Simulation summary

1. amorphous In-Ga-Zn oxide (In:Ga:Zn = 3:1:1), O atom (bonded to 1 In and 2 Ga; 3.69 Å from the defect) at interstitial H (charge +1; as a hydroxyl; nearest metals In at 2.4 Å, Zn at 2.6 Å, In at 2.6 Å, In at 2.9 Å and Ga at 3.0 Å): LAK on r2SCAN geometries (remark: such values missed their lab check; a learned potential made the glass; the sign means little, as η is near 1) quadrupole coupling C_Q of ¹⁷O -4.40 MHz
2. Si–O bond-breaking reaction in the etching of SiO2 by aqueous OH⁻ with N(CH3)4⁺, modeled by the Si(OSiH3)(OH)F-OSiH3 cluster, 3 additional explicit water molecules, 1 M preassociated etchant, associative pathway: B3LYP-D4/C-PCM (remark: this method missed its lab check) Gibbs energy rise at 25 °C (between the two points that set ωB97M-V's barrier) 73.7 kJ/mol
3. monoclinic (P21/c) Hf0.25Zr0.75O2 with Ga on 12.5% of the cation sites and compensating vacancies on 3.12% of the O sites, stress-free, one quasi-random Zr21Hf7Ga4O62 cell: HSE06 hybrid DFT (remark: not checked against measurements) mean optical permittivity 4.33
4. Ru(0001), with a quarter layer of O in hcp hollows (2×2), band of the antisymmetric Ru-O stretch of O bonded to four Ru (the higher in wavenumber of 2 such; one mode per cell) at the reacting site after the step RuCp2 → Ru(C5H5)* + C5H5*, 1.0 nm² cell: rev-vdW-DF2 (remark: not checked against measurements; another conformer than in r2SCAN+rVV10; the product may have lower forms) infrared intensity (per cell, field normal to the surface) 0.3 km/mol
5. zinc-blende AsGa (F-43m), complex formed by a nitrogen-for-arsenic substitution and an arsenic-on-gallium antisite defect (N_As–As_Ga), charge state 0, C_3v symmetry: PBEsol at r2SCAN's lattice mean distance from N to 3 Ga neighbours (for the defect's N, 64-site cell, one k-point) 1.935 Å
6. rhombohedral BaO3Ti, silicon interstitial defect (Si_i), μ_i = μ_i(pure element) for every species: r2SCAN with HSE06 band edges (remark: a lower state may be missing; not checked against measurements) formation energy with Fermi level in mid gap -0.26 eV, most stable charge with Fermi level in mid gap 4 e
7. Al(CH3CH(CH2)CH3)I adsorbed on Al/Cu-terminated θ-CuAl2(101): rev-vdW-DF2 net Bader charge on the adsorbate 0.19 e, work function change on adsorption (one adsorbate per 1.41 nm²) -0.15 eV, highest harmonic wavenumber of the adsorbate 3000 cm-1
8. non-crystalline In-Zn oxide of metal composition In:Zn = 1:1, O atom (bonded to 3 In and 1 Zn; 2.58 Å from the defect) at an O vacancy with one H 2.2 Å away (charge -1; as H on metal; the missing O was bonded to 2 In and 1 Zn; the metals nearest to the vacant site are In at 1.6 Å, In at 1.8 Å, Zn at 2.3 Å, In at 3.2 Å and In at 3.3 Å): r2SCAN meta-GGA (remark: such values missed their lab check; a learned potential made the glass; the structure isn't a minimum in HSE06; it may ionize in a larger cell; metals trap two of the electrons, and in HSE06 such forms are almost never as stable as charge +1) quadrupole coupling C_Q of ¹⁷O -1.35 MHz, field-gradient asymmetry η 0.69
9. GaEt3 adsorbed on fluorinated β-Ga2O3(010), with 2.9 terminal F and 8.7 bridging F per nm², coverage 0.73 per nm², reacted: split into GaC4H10 (on F) and C2H5 (on Ga), 1 Ga-C bond opened: r2SCAN+rVV10 (remark: not checked against measurements; the surface is metastable, as it has a lower form; other products may be lower) reactive adsorption energy from the gas (negative if exothermic) -3.10 eV
10. amorphous mixed oxide of indium, gallium and zinc in the atomic proportions 3:2:1, O atom (bonded to 3 In; 2.54 Å from the defect) at interstitial H (charge -1; as H on metal; nearest metals In at 1.9 Å, In at 2.2 Å, In at 2.7 Å, In at 2.8 Å and Ga at 2.9 Å): r2SCAN meta-GGA (remark: such values missed their lab check; a learned potential made the glass; usually not the lowest form at this charge) quadrupole coupling C_Q of ¹⁷O 4.38 MHz, field-gradient asymmetry η 0.66
11. wurtzite AlN (P63mc), Li on Al's site, charge +1, spin 3/2, about C3v symmetry, nucleus: Al with 4 N at 1.87 to 1.90 Å, 1.9 Å from the atom with the most spin, mean of 6 alike: HSE06 hybrid DFT (remark: the isotropic part lacks core polarization) isotropic ²⁷Al hyperfine coupling a -8.89 MHz, axial ²⁷Al hyperfine coupling b (A∥ = a + 2b) 0.39 MHz
12. clean (110) surface of molybdenum, band of the C-H stretch of CH3 bonded to three Mo (the 2nd highest in wavenumber of 3 such; one mode per cell) at the reacting site after the step InMe3 → InMe2* + Me*, slab model with a cell area of 1.1 nm²: DFT (PBEsol) (remark: the product may have lower forms) mean length of the stretching bonds 1.135 Å
13. a Ge dangling bond (backed by three Ge) near the interface of HfO2 on Ge(001), 0.6 Å into the Ge from interface 1, the upper (001) face of Ge against HfO2, total charge 0, reaction: Ge-H → H in one of that atom's back bonds: HISS + transition-state theory with a kT/h prefactor (remark: one path at one site in one model; the bonds that change differ from those named; the reactants have a lower arrangement; not checked against measurements) log10 of the zero-point-corrected forward rate per second (at 125 °C) 7.2, log10 of the zero-point-corrected forward rate per second (at 400 °C) 9.8
14. Si2Ti (Fddd), freestanding 1.24-nm-thick (010)-oriented thin film, 18-atomic-layer slab, a shortest and c longest, Si termination on both sides, each cut 0.72 Å above the next Ti plane, ordered H overlayer adsorbed on the top side at a coverage of 4.9 atoms nm⁻²: PBEsol on rescaled r2SCAN geometries density of states at the Fermi level (per atom of the conductor) 0.474 states/(eV atom)
15. Cu/Co(0001) (single Cu adatom, 0.25 ML Cl): RPBE (remark: the same calculation in r2SCAN+rVV10 missed its lab check on metal adatoms; a lower site may have been missed; the adatom is metastable, as it's lower once it enters or rearranges the surface; the added element's arrangement is assumed) adsorption energy from the free atom (negative if bound) -2.233 eV
16. (111) face of bare iridium, ordered monolayer of the carboxylic acid C12H24O2 (R-COOH → RCOO* + ½ H2, R = undecyl), areal density 5.24 nm⁻², 1-molecule supercell: rev-vdW-DF2 (remark: not checked against measurements; a thicker slab probably binds a little more strongly) reaction energy per molecule (from the uncoated surface and the gas, negative if favourable) -1.57 eV, reaction energy per area (from the uncoated surface and the gas, negative if favourable) -8.2 eV/nm²
17. clean m-ZrO2(-111), intact adsorbed MoOCl4, adsorbed at an areal density of 0.75/nm²: r2SCAN on r2SCAN+rVV10 geometries (remark: partly dissociated, with a bond stretched by over 18%) shift of the vacuum level by the adsorbate (relative to the adsorbate-free surface) 0.81 eV
18. shorted metal-ferroelectric-metal structure of Pca2_1 ZrO2(001) with B-terminated TiB2(0001) as top and bottom electrodes, 8 cation layers thick, AlB2-type TiB2 strained to match the film, abrupt interfaces, single domain, polarization referenced to cubic fluorite: r2SCAN+rVV10 (remark: not checked against measurements) out-of-plane electric field in the film (negative if it opposes the polarization) 3.8 MV/cm
19. gaseous GaMe2(NCO), name: (isocyanato)dimethylgallium: binary-encounter-Bethe (BEB) theory on Hartree-Fock orbitals with an ωB97M-V threshold (remark: this method missed its lab check) peak total electron-impact ionization cross section 12.5 Å²
20. gallium interstitial in amorphous Al3O3N, charge state +2, E_F at midgap, averaged over the lowest-energy site of each cell: HSE06 on r2SCAN geometries (remark: not checked against measurements; a learned potential made the glass) solution energy (against a free Ga atom) -0.99 eV
21. the reaction SiF2N(CH3)2* → N(CH3)2* + SiF2* on Si-terminated ZrSi2(021) (axes c < a < b): rev-vdW-DF2 N-Si distance in the transition state (breaking bond) 2.88 Å, magnitude of the transition state's imaginary frequency (rigid slab) 116 cm-1, net Bader charge on the adsorbate in the transition state -0.91 e, zero-point correction to the forward barrier -0.05 eV
22. gaseous B(CH2SiMe3)Cl2, name: dichloro(trimethylsilylmethyl)borane: CCSD(T)//ωB97X-D3(BJ) (remark: not checked against measurements; the ion is at best metastable) adiabatic electron affinity 0.03 eV, anion vertical detachment energy 1.12 eV
23. amorphous In-Ga-Zn oxide (In:Ga:Zn = 1:3:2), metal with the most spin at an O vacancy (charge +1): HSE06 on r2SCAN geometries (remark: not checked against measurements; a learned potential made the glass; this method's Ga and In couplings were 30 to 70% too small in two measured radicals; the isotropic part lacks core polarization; such forms are almost never the stable ones; some sites may ionize in a larger cell) isotropic ⁶⁹Ga hyperfine coupling (mean over 26 sites where that is Ga) 1685 MHz, isotropic ⁶⁹Ga hyperfine coupling (lowest of 26 sites where that is Ga) 679 MHz, isotropic ⁶⁹Ga hyperfine coupling (highest of 26 sites where that is Ga) 3077 MHz, scatter (1σ) of the isotropic ⁶⁹Ga hyperfine coupling (over 26 sites where that is Ga) 729 MHz
24. quartz (O2Si) (P3_221), complex formed by an oxygen interstitial and a phosphorus-for-silicon substitution (O_i–P_Si), N↑ − N↓ equivalent to 0 μB at q = +1 and 1 μB at q = 0, higher-lying local minimum at q = 0: HISS + one-dimensional multiphonon theory with HSE06 coupling (remark: a lower electronic state was found; one vibration describes it poorly; from an extrapolated curve; such values missed their lab check badly, and real capture can be far faster) direct multiphonon capture cross-section at 300 K (electron capture at charge +1) 1.9e-14 cm²